Computed values

Task: estimate the PBE0-D3(BJ)/SMD//B3LYP-D4 with no outer waters result for the aqueous conversion of [YF5(H2O)]²⁻ (octahedral, singlet) to [YF5]²⁻ (trigonal bipyramidal, singlet) (balancing H2O in the liquid state) (remark: not checked against measurements).
Answer: standard Gibbs energy change at 25 °C -1.4 kJ/mol

Task: estimate the ωB97M-V/SMD//B3LYP-D4 with no outer waters result for the aqueous conversion of [In(C2O4)3]³⁻ (distorted octahedral, singlet, ligand bound by 6 carboxyl O) to [In(C2O4)3(H2O)]³⁻ (capped trigonal prismatic, singlet, ligand bound by 6 carboxyl O) (balanced by liquid water; ligand, in any protonation state: oxalate) (remark: not checked against measurements).
Answer: standard Gibbs energy change at 25 °C 20.3 kJ/mol

Task: estimate the r²SCAN-D4/SMD//B3LYP-D4 with no outer waters result for the aqueous conversion of [BiF2(OH)(H2O)2] (distorted square pyramidal, singlet) to [BiF2(OH)] (trigonal pyramidal, singlet) (balanced by liquid water) (remark: not checked against measurements).
Answer: standard Gibbs energy change at 25 °C -4.0 kJ/mol

Task: estimate the LC-ωPBE-D3(BJ)/SMD//B3LYP-D4 with no outer waters result for the aqueous conversion of [TaO(H3SiO4)(OH)3(H2O)]⁻ (distorted octahedral, singlet, ligand bound by 1 O, protonated at O ×3) to [TaO(H3SiO4)(OH)3]⁻ (square pyramidal, singlet, ligand bound by 1 O, protonated at O ×3) (balanced by liquid water; ligand, in any protonation state: silicate) (remark: not checked against measurements).
Answer: standard Gibbs energy change at 25 °C 0.5 kJ/mol

Task: estimate the r²SCAN-D4/SMD//B3LYP-D4 with no outer waters result for the aqueous conversion of [Sr(HPO4)(H2O)7] (square antiprismatic, singlet, ligand bound by 1 phosphoryl O, protonated at phosphoryl O) to [Sr(HPO4)(H2O)6] (dodecahedral, singlet, ligand bound by 2 phosphoryl O, protonated at phosphoryl O) (balanced by liquid water; ligand, in any protonation state: phosphate) (remark: not checked against measurements).
Answer: standard Gibbs energy change at 25 °C 7.6 kJ/mol

Task: estimate the LC-ωPBE-D3(BJ)/SMD//B3LYP-D4 with no outer waters result for the aqueous conversion of [Sn(C2H4NO2)(H2O)2]⁺ (distorted seesaw, singlet, ligand bound by 1 amine N and 1 carboxyl O) to [Sn(C2H5NO2)(OH)(H2O)]⁺ (trigonal pyramidal, singlet, ligand bound by 1 carboxyl O, protonated at amine N) (balanced by liquid water; ligand, in any protonation state: glycinate) (remark: not checked against measurements).
Answer: standard Gibbs energy change at 25 °C 1.1 kJ/mol

Q: What does r²SCAN-D4/SMD//B3LYP-D4 with no outer waters give for the aqueous conversion of [TaOF3(OH)(H2O)]⁻ (distorted octahedral, singlet) to [TaF3(OH)3]⁻ (octahedral, singlet) (balancing H2O in the liquid state) (remark: not checked against measurements)?
A: The standard Gibbs energy change at 25 °C is -3.0 kJ/mol.

Task: estimate the ωB97M-V/SMD//B3LYP-D4 with no outer waters result for the aqueous conversion of [Ni(NO3)(OH)(H2O)4] (octahedral, triplet, ligand bound by 1 O) to [Ni(NO3)(OH)(H2O)3] (octahedral, triplet, ligand bound by 2 O) (balanced by liquid water; ligand, in any protonation state: nitrate) (remark: not checked against measurements).
Answer: standard Gibbs energy change at 25 °C -4.1 kJ/mol

Q: What does PBE0-D3(BJ)/SMD//B3LYP-D4 with no outer waters give for the aqueous conversion of [Fe(HP2O7)(OH)(H2O)3]⁻ (octahedral, sextet, ligand bound by 2 phosphoryl O, protonated at phosphoryl O) to [Fe(P2O7)(H2O)4]⁻ (octahedral, sextet, ligand bound by 2 phosphoryl O) (balanced by liquid water; ligand, in any protonation state: pyrophosphate) (remark: not checked against measurements)?
A: The standard Gibbs energy change at 25 °C is 3.4 kJ/mol.

Task: estimate the ωB97M-V/SMD//B3LYP-D4 with no outer waters result for the aqueous conversion of [MnF(OH)(H2O)4] (octahedral, sextet) to [MnF(OH)(H2O)2] (tetrahedral, sextet) (balancing H2O in the liquid state) (remark: not checked against measurements).
Answer: standard Gibbs energy change at 25 °C 0.1 kJ/mol

Task: estimate the LC-ωPBE-D3(BJ)/SMD//B3LYP-D4 with no outer waters result for the aqueous conversion of [Cu(C4H5NO4)(H2O)]⁻ (T-shaped, singlet, ligand bound by 1 amine N and 1 carboxyl O) to [Cu(C4H6NO4)(OH)]⁻ (linear, singlet, ligand bound by 1 amine N, protonated at carboxyl O) (balanced by liquid water; ligand, in any protonation state: L-aspartate) (remark: not checked against measurements).
Answer: standard Gibbs energy change at 25 °C 5.9 kJ/mol

Q: What does ωB97M-V/SMD//B3LYP-D4 with no outer waters give for the aqueous conversion of [BiCl2(OH)(H2O)2] (distorted square pyramidal, singlet) to [BiCl2(OH)] (trigonal pyramidal, singlet) (balancing H2O in the liquid state) (remark: not checked against measurements)?
A: The standard Gibbs energy change at 25 °C is -3.6 kJ/mol.

Q: What does r²SCAN-D4/SMD//B3LYP-D4 with no outer waters give for the aqueous conversion of [Zn(C4H4O4)(H2O)5] (octahedral, singlet, ligand bound by 1 carboxyl O) to [Zn(C4H4O4)(H2O)4] (octahedral, singlet, ligand bound by 2 carboxyl O) (balanced by liquid water; ligand, in any protonation state: succinate) (remark: not checked against measurements)?
A: The standard Gibbs energy change at 25 °C is 1.7 kJ/mol.

Q: What does PBE0-D3(BJ)/SMD//B3LYP-D4 with no outer waters give for the aqueous conversion of [La(OH)3(H2O)4] (roughly pentagonal bipyramidal, singlet) to [La(OH)3(H2O)] (tetrahedral, singlet) (balancing H2O in the liquid state) (remark: not checked against measurements)?
A: The standard Gibbs energy change at 25 °C is -22.8 kJ/mol.

Q: What does ωB97M-V/SMD//B3LYP-D4 with no outer waters give for the aqueous conversion of [Zn(C2H4NO2)(OH)(H2O)3] (octahedral, singlet, ligand bound by 1 amine N and 1 carboxyl O) to [Zn(C2H4NO2)(OH)(H2O)2] (trigonal bipyramidal, singlet, ligand bound by 1 amine N and 1 carboxyl O) (balanced by liquid water; ligand, in any protonation state: glycinate) (remark: not checked against measurements)?
A: The standard Gibbs energy change at 25 °C is -10.1 kJ/mol.

Q: What does ωB97M-V/SMD//B3LYP-D4 with no outer waters give for the aqueous conversion of [TeO2(OH)]⁻ (trigonal pyramidal, singlet) to [TeO(OH)3]⁻ (seesaw, singlet) (balancing H2O in the liquid state) (remark: not checked against measurements)?
A: The standard Gibbs energy change at 25 °C is 12.0 kJ/mol.

Q: What does r²SCAN-D4/SMD//B3LYP-D4 with no outer waters give for the aqueous conversion of [Cd(OH)2(H2O)3] (distorted square pyramidal, singlet) to [Cd(OH)2(H2O)] (T-shaped, singlet) (balancing H2O in the liquid state) (remark: not checked against measurements)?
A: The standard Gibbs energy change at 25 °C is 2.8 kJ/mol.

Q: What does LC-ωPBE-D3(BJ)/SMD//B3LYP-D4 with no outer waters give for the aqueous conversion of [TaO(OH)4(H2O)]⁻ (distorted octahedral, singlet) to [Ta(OH)6]⁻ (octahedral, singlet) (balanced by liquid water) (remark: not checked against measurements)?
A: The standard Gibbs energy change at 25 °C is -3.8 kJ/mol.

Q: What does ωB97M-V/SMD//B3LYP-D4 with no outer waters give for the aqueous conversion of [Zn(C6H6O7)(H2O)3] (octahedral, singlet, ligand bound by 1 alcohol OH and 2 carboxyl O, protonated at carboxyl O and coordinated alcohol O) to [Zn(C6H6O7)(H2O)4] (octahedral, singlet, ligand bound by 1 alcohol OH and 1 carboxyl O, protonated at carboxyl O and coordinated alcohol O) (balanced by liquid water; ligand, in any protonation state: citrate) (remark: not checked against measurements)?
A: The standard Gibbs energy change at 25 °C is 10.4 kJ/mol.

Q: What does r²SCAN-D4/SMD//B3LYP-D4 with no outer waters give for the aqueous conversion of [Ce(OH)3(H2O)4]⁺ (pentagonal bipyramidal, singlet) to [Ce(OH)3(H2O)3]⁺ (octahedral, singlet) (balanced by liquid water) (remark: not checked against measurements)?
A: The standard Gibbs energy change at 25 °C is 2.1 kJ/mol.

Q: What does r²SCAN-D4/SMD//B3LYP-D4 with no outer waters give for the aqueous conversion of [WO2(H2PO4)(OH)(H2O)2] (distorted octahedral, singlet, ligand bound by 1 phosphoryl O, protonated at phosphoryl O ×2) to [WO2(H3PO4)(OH)2(H2O)] (octahedral, singlet, ligand bound by 1 phosphoryl O, protonated at phosphoryl O ×3) (balanced by liquid water; ligand, in any protonation state: phosphate) (remark: not checked against measurements)?
A: The standard Gibbs energy change at 25 °C is 3.9 kJ/mol.

Task: estimate the PBE0-D3(BJ)/SMD//B3LYP-D4 with no outer waters result for the aqueous conversion of [Sb(H3SiO4)(OH)2(H2O)] (seesaw, singlet, ligand bound by 1 O, protonated at O ×3) to [Sb(H3SiO4)(OH)2] (trigonal pyramidal, singlet, ligand bound by 1 O, protonated at O ×3) (balanced by liquid water; ligand, in any protonation state: silicate) (remark: not checked against measurements).
Answer: standard Gibbs energy change at 25 °C -10.8 kJ/mol

Q: What does LC-ωPBE-D3(BJ)/SMD//B3LYP-D4 with no outer waters give for the aqueous conversion of [MoOF3(OH)(H2O)]⁻ (distorted octahedral, doublet) to [MoOF3(OH)]⁻ (trigonal bipyramidal, doublet) (balancing H2O in the liquid state) (remark: not checked against measurements)?
A: The standard Gibbs energy change at 25 °C is -7.4 kJ/mol.

Task: estimate the LC-ωPBE-D3(BJ)/SMD//B3LYP-D4 with no outer waters result for the aqueous conversion of [Cr(HPO4)(H2O)5]⁺ (octahedral, quartet, ligand bound by 1 phosphoryl O, protonated at phosphoryl O) to [Cr(H2PO4)(OH)(H2O)4]⁺ (octahedral, quartet, ligand bound by 1 phosphoryl O, protonated at phosphoryl O ×2) (balanced by liquid water; ligand, in any protonation state: phosphate) (remark: not checked against measurements).
Answer: standard Gibbs energy change at 25 °C -1.9 kJ/mol

Task: estimate the ωB97M-V/SMD//B3LYP-D4 with no outer waters result for the aqueous conversion of [Hg(C3H4N2)(OH)(H2O)]⁺ (T-shaped, singlet, ligand bound by 1 ring N, protonated at ring N) to [Hg(C3H4N2)(OH)]⁺ (linear, singlet, ligand bound by 1 ring N, protonated at ring N) (balanced by liquid water; ligand, in any protonation state: imidazole) (remark: not checked against measurements).
Answer: standard Gibbs energy change at 25 °C -3.3 kJ/mol

Q: What does ωB97M-V/SMD//B3LYP-D4 with 12 explicit outer waters and a learned potential's vibrations give for the aqueous conversion of [Cu(C5H7O2)(OH)]⁻ (T-shaped, singlet, ligand bound by 2 carbonyl O) to [Cu(C5H7O2)(OH)]⁻ (linear, singlet, ligand bound by 1 C) (ligand, in any protonation state: acetylacetonate) (remark: not checked against measurements; unsure by about 10 kJ/mol)?
A: The standard Gibbs energy change at 25 °C is 20.0 kJ/mol.

Q: What does ωB97M-V/SMD//B3LYP-D4 with no outer waters give for the aqueous conversion of [Ce(C2O4)2(H2O)4]⁻ (dodecahedral, doublet, ligand bound by 4 carboxyl O) to [Ce(C2O4)2(H2O)3]⁻ (capped octahedral, doublet, ligand bound by 4 carboxyl O) (balanced by liquid water; ligand, in any protonation state: oxalate) (remark: not checked against measurements)?
A: The standard Gibbs energy change at 25 °C is 2.0 kJ/mol.

Task: estimate the PBE0-D3(BJ)/SMD//B3LYP-D4 with no outer waters result for the aqueous conversion of [Ti(H2O)6]³⁺ (octahedral, doublet) to [Ti(H2O)7]³⁺ (capped trigonal prismatic, doublet) (balancing H2O in the liquid state) (remark: not checked against measurements).
Answer: standard Gibbs energy change at 25 °C 24.2 kJ/mol

Task: estimate the PBE0-D3(BJ)/SMD//B3LYP-D4 with no outer waters result for the aqueous conversion of [Ga(C3H6NO3)(H2O)4]²⁺ (octahedral, singlet, ligand bound by 1 amine N and 1 carboxyl O, protonated at alcohol O) to [Ga(C3H7NO3)(OH)(H2O)4]²⁺ (octahedral, singlet, ligand bound by 1 carboxyl O, protonated at alcohol O and amine N) (balanced by liquid water; ligand, in any protonation state: L-serinate) (remark: not checked against measurements).
Answer: standard Gibbs energy change at 25 °C 15.4 kJ/mol

Q: What does r²SCAN-D4/SMD//B3LYP-D4 with no outer waters give for the aqueous conversion of [Nb(C6H6O7)(OH)3] (distorted octahedral, singlet, ligand bound by 1 alcohol O and 2 carboxyl O, protonated at carboxyl O ×2) to [Nb(C6H6O7)(OH)3(H2O)] (octahedral, singlet, ligand bound by 1 alcohol O and 1 carboxyl O, protonated at carboxyl O ×2) (balanced by liquid water; ligand, in any protonation state: citrate) (remark: not checked against measurements)?
A: The standard Gibbs energy change at 25 °C is 8.5 kJ/mol.

Task: estimate the ωB97M-V/SMD//B3LYP-D4 with no outer waters result for the aqueous conversion of [Fe(C4H3O6)(H2O)3] (octahedral, sextet, ligand bound by 1 alcohol O and 2 carboxyl O, protonated at alcohol O) to [Fe(C4H3O6)(H2O)4] (octahedral, sextet, ligand bound by 1 alcohol O and 1 carboxyl O, protonated at alcohol O) (balanced by liquid water; ligand, in any protonation state: L-tartrate) (remark: not checked against measurements).
Answer: standard Gibbs energy change at 25 °C 19.0 kJ/mol

Q: What does ωB97M-V/SMD//B3LYP-D4 with no outer waters give for the aqueous conversion of [Mn(NH3)(OH)(H2O)4]²⁺ (octahedral, quintet) to [Mn(NH3)(OH)(H2O)3]²⁺ (square pyramidal, quintet) (balancing H2O in the liquid state) (remark: not checked against measurements)?
A: The standard Gibbs energy change at 25 °C is 22.5 kJ/mol.